Computed values

Crystal & Case & Method & Remark & Dissociation energy at 0 K [eV] \\
\hline
the gas-phase dissociation ZnCl(NC4H8)⁻ → Zn(NC4H8) + Cl⁻ & ligand: pyrrolidino & ωB97M-V//ωB97X-D3(BJ) & not checked against measurements & 1.61 \\
dissociation of ZrCl$_2$Br⁻ into ZrCl$_2$ and Br⁻ in the gas phase & - & ωB97M-V//ωB97X-D3(BJ) & not checked against measurements; a ground state's spin is unsure; spin-contaminated & 2.74 \\
NCO elimination from gaseous MgCl(NCO)⁺ yielding MgCl⁺ & - & ωB97M-V//ωB97X-D3(BJ) & not checked against measurements & 1.85 \\
gas-phase dissociation SeMeBr⁻ → SeBr + CH3⁻ & - & ωB97M-V//ωB97X-D3(BJ) & not checked against measurements & 4.08 \\
breakup of free Ru(C$_2$H$_4$)(CO)⁺ into the CO⁺ fragment ion and its neutral partner Ru(C$_2$H$_4$) & - & ωB97M-V//ωB97X-D3(BJ) & not checked against measurements & 9.07 \\
breakup of free CoCl(CO)⁺ into the CO⁺ fragment ion and its neutral partner CoCl & - & ωB97M-V//ωB97X-D3(BJ) & not checked against measurements & 7.02 \\
the gas-phase dissociation CFCl2Br⁺ (in loosely held pieces) → CFCl2 + Br⁺ & - & ωB97M-V//ωB97X-D3(BJ) & not checked against measurements & 3.84 \\
gas-phase dissociation HNsBu2⁺ → CH3CH2CH(CH3)NH⁺ (rearranged) + CH3CHCH2CH3 & parent molecule: di-sec-butylamine & ωB97M-V//ωB97X-D3(BJ) & not checked against measurements & 0.49 \\
gas-phase release of a singly charged fluorine cation from ZrFCl$_3$⁺ to form ZrCl$_3$ & - & ωB97M-V//ωB97X-D3(BJ) & not checked against measurements & 12.56 \\
gas-phase dissociation Cu(OH)(Me-amd)⁻ (rearranged) → Cu(OH) + Me-amd⁻ & Me-amd: N,N'-dimethylacetamidinato & ωB97M-V//ωB97X-D3(BJ) & not checked against measurements; the double hybrid and the other functionals disagree & 3.08 \\
dissociation of TaF$_3$Cl$_2$⁻ into TaF$_2$Cl$_2$ and F⁻ in the gas phase & - & ωB97M-V//ωB97X-D3(BJ) & not checked against measurements & 4.37 \\
the gas-phase dissociation PbO2⁻ → PbO + O⁻ & - & ωB97M-V//ωB97X-D3(BJ) & not checked against measurements & 2.49 \\
gas-phase dissociation InCl(NMe3)⁻ → In(NMe3)⁻ + Cl & - & ωB97M-V//ωB97X-D3(BJ) & not checked against measurements & 4.78 \\
the gas-phase dissociation Y(SiH3)3⁺ (rearranged) → Y(SiH3)2 + SiH3⁺ & - & ωB97M-V//ωB97X-D3(BJ) & not checked against measurements & 4.00 \\
gas-phase dissociation Ti(OMe)2⁻ → Ti(OMe) + OCH3⁻ & - & ωB97M-V//ωB97X-D3(BJ) & not checked against measurements; a ground state's spin is unsure & 4.00 \\
dissociation of SnH$_3$I⁻ into SnH$_2$I and H⁻ in the gas phase & - & ωB97M-V//ωB97X-D3(BJ) & not checked against measurements & 3.24 \\